| Compound | Space group | System | Theory | Remark | Result |
|---|---|---|---|---|---|
| In3S2 | C2/m | temperature: 900, bands: hse06, doping: 19 | Boltzmann transport with scattering in proportion to the density of states (r²SCAN's bands fitted to HSE06's, with spin-orbit coupling) | - | thermopower at n = 10¹⁹ cm⁻³ and T = 900 K with a scattering rate proportional to the density of states -340 uV/K; Seebeck coefficient at 900 K and a hole concentration of 10¹⁹ cm⁻³ (scattering rate proportional to the DOS) 338 uV/K |
| CuNbO3F | P-1 | - | r²SCAN+U | - | compression modulus 94 GPa |
| TaWC2 | Imm2 | - | DFT (r2SCAN) | - | elastic shear modulus 222 GPa; modulus of elasticity in tension 548 GPa |
| Na3CaFe2(PO4)3 | R-3c | - | r²SCAN+U | - | magnetization M 0.00 μB per atom |
| InBP2 | I-42d | - | hybrid DFT (HSE06) | - | theoretical direct gap E_g^dir 1.44 eV |
| ZrIBr | Pnnm | temperature: 300 | Boltzmann equation in PET-MAD, on a structure that the potential relaxed and DFT didn't | - | wave-like tunneling fraction of κ_L at 300 K from the Boltzmann transport equation with a machine learning potential 0.32 %; relative weight of the four-phonon channel in the scattering of phonons that carry heat, from MLIP-based Boltzmann transport at 300 K 3.5 %; phonon mean free path at which the normalized cumulative κ_L reaches 0.5 (BTE with an MLFF, T = 300 K) 85.8 nm; MLIP lattice thermal conductivity in the a direction at 300 K from the phonon BTE 12.63 W/m·K; κ_L along b at 300 K (BTE, MLIP) 0.42 W/m·K; c-axis lattice thermal conductivity at 300 K from the Boltzmann transport equation with a machine-learned potential 14.57 W/m·K |
| Li3NiIr5Zn | Cm | - | DFT (PBEsol) | - | compression modulus 193 GPa |
| AgAuSiSe3 | Cc | - | DFT (r2SCAN) | - | density 6.32 g/cm^3; ΔE vs. competing phases 25 meV per atom; cohesive energy (E_coh) 3.40 eV per atom |
| LiMoO2 | P-1 | - | AMSET without the carriers' screening of phonons (r²SCAN's bands fitted to HSE06's, with spin-orbit coupling) | - | AMSET-calculated electron mobility μ_e at 900 K 2 cm²/(V s); AMSET power factor at 900 K and optimal electron doping 11.4 μW/(cm K²); AMSET-predicted Seebeck coefficient α at 900 K for 10¹⁹ cm⁻³ electron doping -563 uV/K; peak n-type ZT at 900 K with an assumed lattice thermal conductivity 0.73; AMSET electron mobility along the second-best axis at 900 K 0.0 cm²/(V s); intrinsic electron–polar-phonon scattering rate at 900 K 415.6 per ps |
| HgZnGeS4 | I-4 | - | TASK | - | theoretical offset of the lowest direct gap above the band gap from the TASK meta-GGA 0.03 eV |
| NpWO6 | I4/m | - | r²SCAN+U | without LO-TO splitting | highest-frequency Γ mode without LO–TO splitting 957 1/cm |
| RaMnO3 | P6_3/mmc | temperature: 300 | Boltzmann equation in r²SCAN | - | mode-averaged phonon linewidth normalized by frequency at 300 K with the r2SCAN meta-GGA 1.5 %; relative coherence contribution to the lattice thermal conductivity at 300 K (BTE, r2SCAN) 0.94 % |
| PtAlSn | F-43m | - | DFT (r2SCAN) | - | ratio of the second-largest to the largest principal plasma energy 1; solar absorptance of a flat surface 35 %; visible light transmittance of a film 10 nm thick 60 %; plasmonic quality factor −ε_1/ε_2 at 633 nm 0.70; reflectance at 633 nm 50 %; variation of reflectance R with polarisation at 633 nm 0 points |
| YSc6Se8 | Immm | - | r²SCAN, from the optical spectrum | - | ω_p,intra 4.09 eV |
| Pt2GaAl2Ge | Pnma | - | DFT (r2SCAN) | - | density 9.43 g/cm^3; ΔE vs. competing phases 49 meV per atom; cohesive energy (E_coh) 4.95 eV per atom; DOS at the Fermi level 0.34 per eV per atom |
| Sr2Mg2Ta3Fe2Ni2Sb3As2S2 | I-4m2 | - | DFT (r2SCAN) | - | density 7.30 g/cm^3; cohesive energy (E_coh) 4.64 eV per atom; DOS at the Fermi level 0.107 per eV per atom |